Calculated properties

crystal; case; theory; remark; binding energy Eb of the oxygen 1s level with respect to the vacuum level of the surface without adsorbates (calibrated to one measured line) [eV]; oxygen 1s core-electron binding energy shift (ΔCEBE) from the same level in the substrate [eV]; O 1s initial-state shift vs. the substrate line [eV]; final-state (screening) contribution to the O 1s binding energy shift from the substrate line [eV]
α-cristobalite SiO2(101) surface with 4.9 single silanol groups per nm²; "surface O atom (bonded to H and Si, and to Ti of the adsorbate; level with the adsorbate-free surface's top heavy atom) beside intact adsorbed TiI4, coverage 0.61 per nm²"; r²SCAN ΔSCF on r²SCAN+rVV10 geometries; its lab check passed, but had no case like this; 538.82; 0.85; 1.09; -0.24